Computed values

Ag2Au8Sb [No. 123] | DFT-r2SCAN | average partial charge on silver by Bader partitioning 0.30 e | average partial charge on gold by Bader partitioning -0.15 e | average partial charge on antimony by Bader partitioning 0.64 e